Calculations on rhombohedral Ga2ScS4 [R-3m] with r²SCAN yield an electrical resistivity due to phonon scattering at 300 K in the direction of highest conductivity (r²SCAN plus any spin-orbit coupling correction) of 84.52 uOhm cm.
With the Bethe-Salpeter equation (on r2SCAN's bands), we obtain for hexagonal Mg3Ca4H14 [P-62m] a BSE binding energy of the lowest singlet exciton of 0.537 eV, a singlet–triplet energy gap ΔEST of 125.0 meV, a first bright exciton's oscillator strength in its most strongly absorbed polarisation of 1.2 per nm³, a first bright exciton's total oscillator strength of 0.80 per nm³, an energy difference ΔE between the first non-dark singlet state and the lowest singlet state of 0.000 meV and a splitting between the lowest singlet and the lowest bright exciton of 0.000 meV.
With r²SCAN, we obtain for cubic PdAsS [P213] a bulk modulus K of 110 GPa.
Calculations on La4GeTe3 [Cmmm] with derived from the Boltzmann equation for a metal (on r2SCAN's electron-phonon coupling, with PBEsol's spin-orbit correction) yield a density × phonon-limited electrical resistivity at 300 K of 234.1 μΩ cm g/cm³.
With r2SCAN, from the optical spectrum, we obtain for orthorhombic Ni3Sr2Ge5 [Ibam] a conduction-electron plasma energy of 3.62 eV.
Experiment gives CaTe3O8 (C2/c) a density of 5.699 g/cm³ (carlfriesite, calculated from cell, X-ray). Calculations on monoclinic CaTe3O8 [C2/c] with r²SCAN yield a mass density of 5.65 g/cc, an energy relative to competing phases of -29 meV atom⁻¹ and an energy of cohesion of 4.17 eV per atom.
Calculations on the (201) surface of Sc2MgGe2 [P4/mbm] with r²SCAN yield a work function of 3.95 eV.
With r²SCAN, we obtain for orthorhombic AuCs3Si4 [Pmmn] a volume of 35.5 A^3/atom.
Calculations on tetragonal HfTe4 [P4/mcc] with optB86b-vdW yield a volume of 30.8 A^3/atom.
With r2SCAN+rVV10, we obtain for rhombohedral Sn4TlSe8(0001) surface [R-3m] a surface energy γ of 0.13 J/m².
Calculations on CaCdSeS [P3m1] with r²SCAN yield a volume of 28.4 A^3/atom.
Calculations on orthorhombic RuZr3O [Pnma] with r²SCAN yield a r2SCAN Fermi-surface spread of the superconducting gap Δk, including any spin-orbit correction of 79 %, a clean-limit London penetration depth (r2SCAN, with any spin-orbit correction) of 99 nm, a clean-limit coherence length (r2SCAN, with any SOC correction) of 45 nm, a r2SCAN λ⟨ω²⟩ with spin-orbit correction where applied of 328 meV² and an ω_log (r2SCAN, with any SOC correction) of 17.4 meV.
Calculations on Ta2Te9 [P-1] with r2SCAN+rVV10 yield a volume of 32.8 A^3/atom.
Calculations on MgHf4N5 [I4/m] with r²SCAN yield a plasma energy ħω_p (r2SCAN) of 6.23 eV, a 300 K resistivity of 8-nm-wide square nanowires calculated with the r²SCAN functional of 17.3 uOhm cm, a Ziman resistivity ρe-ph at T = 77 K (r²SCAN) of 1.94 uOhm cm, a Drude relaxation time at 300 K (r2SCAN) of 7.5 fs, a temperature coefficient of the phonon-limited resistivity at 300 K of 0.429 % per K and a resistivity anisotropy ρ_max/ρ_min (r2SCAN) of 1.92.
With r²SCAN, we obtain for orthorhombic Al4Mn3 [Immm] a bulk modulus K of 73 GPa.
With HSE06, we obtain for triclinic NbTiBiO6 [P1] a formation energy per atom of -2.49 eV per atom.
With phonons at Γ and the response to a field (r2SCAN), we obtain for Aurivillius-phase calcium bismuth tantalate [Cmc21] a static relative permittivity supplied to AMSET of 60.0 and an effective PO phonon energy ħω_PO of 58 meV.
Calculations on MgZnTeSe [R3m] with Boltzmann equation in r2SCAN+rVV10 yield a proportion of κL due to wave-like phonon tunnelling at 300 K (Boltzmann equation, r2SCAN) of 0.50 %, a κph anisotropy ratio (max/min, 300 K, r2SCAN-BTE) of 1.36, a lattice thermal conductivity along the least conductive direction at 300 K (BTE, r2SCAN) of 11.02 W m⁻¹ K⁻¹, an average relative linewidth ⟨Γ/ω⟩ at 300 K from the r2SCAN phonon Boltzmann equation of 0.86 %, a directionally averaged lattice thermal conductivity κL at 300 K from the r2SCAN phonon BTE of 13.65 W m⁻¹ K⁻¹ and an orientationally averaged lattice contribution to the thermal conductivity for a crystallite size of 20 nm at 300 K (vdW-corrected r2SCAN) of 3.21 W m⁻¹ K⁻¹.
Calculations on tetragonal SnLa2O [P4/nmm] with r2SCAN+rVV10 yield a mass density of 6.51 g/cc, an energy relative to competing phases of -10 meV atom⁻¹, an energy of cohesion of 5.81 eV per atom and a DOS(EF) of 0.27 per eV per atom.
With r2SCAN, for the best-conducting or the mean polarisation, we obtain for trigonal Al2Co2Si [P-3m1] (remark: above a zero of ε1 at 1.95 eV that is too damped to count) an energy of the lowest-lying plasmon mode for the most conducting or the mean polarization of 19.60 eV.
With r²SCAN, we obtain for MoSi2-type ZnTi2 a modulus of elasticity in shear of 60 GPa and a Young's modulus of 154 GPa.
With Boltzmann equation in r2SCAN+U, we obtain for wolframite-type manganese tungstate a wave-like tunneling fraction of the lattice thermal conductivity at 300 K from the Boltzmann transport equation with r2SCAN+U of 5.00 % and a mean phonon Γ/ω at 300 K (r2SCAN+U BTE) of 1.90 %.
With vdW-DF3-opt2, we obtain for triclinic NbSe5 [P-1] a magnetic moment per atom of 0.00 μB per atom.
With r²SCAN, we obtain for orthorhombic BeCaO2(100) surface [P212121] a surface energy γ of 0.90 J/m².